crystal & case & functional & shortest interfacial P-Cu bond, adsorbate P to substrate Cu [angstrom] \\
\hline
PH3 adsorbed on bare Cu(111) & coverage 1.14 per nm², intact & RPBE & 2.29 \\